First-principles data

LDA gives 3R graphite (C) a total energy with respect to the diamond structure of 7.25 meV atom⁻¹. PBEsol gives 2H-Ge (lonsdaleite-type starting structure) a total energy with respect to the diamond structure of 17.57 meV atom⁻¹.